Q: What does DFT-r2SCAN give for an O atom (neighbours Zn at 1.93 Å (which has 4 O), Zn at 2.09 Å (4 O), In at 2.18 Å (4 O), In at 2.23 Å (6 O); 3.15 Å from the defect) at an O vacancy (charge 0; the missing O was bonded to 2 In and 1 Ga; nearest metals In at 1.7 Å, In at 1.8 Å, Ga at 2.4 Å, Ga at 3.5 Å and In at 3.7 Å) in amorphous InGaZnO4 (cooled at 270 K/ps) (remark: not checked against measurements; a learned potential made the glass; includes a lasting rearrangement of the glass; with the core hole its sign may differ)?
A: The initial-state O 1s binding energy relative to the average for oxygen in the defect-free film is 0.20 eV and the ΔE_B(O 1s, initial state) with respect to the same site in the defect-free cell is 0.55 eV.